When Si-H scission by NH2O⁻ (aq., SiH2(GeH3)-H cluster for SiGe) (3 additional explicit water molecules, 1 M etchant, associative mechanism) is calculated with ωB97M-V/SMD//B3LYP-D4 (remark: this method missed its lab check; the vibrations don't confirm a saddle), the electronic energy of the Si–O bond-forming first transition state with respect to the separated reactants is -24.2 kJ/mol.
When acidic In–Sb hydrolysis (cluster: InCl2(H2O)-SbH2, model for: InSb, etchant: aq. H3O⁺) (explicit solvation by 3 extra waters, 1 molar etchant, hydrolytic mechanism) is calculated with ωB97M-V/SMD//B3LYP-D4 (remark: this method missed its lab check; includes the metal's uptake of water; the metal may hold too few waters), the electronic energy of the first transition state relative to the separated reactants (2 H transfers) is 44.7 kJ/mol and the ΔE_elec of the In–Sb bond-breaking transition state TS2 vs. separated reactants is -12.3 kJ/mol.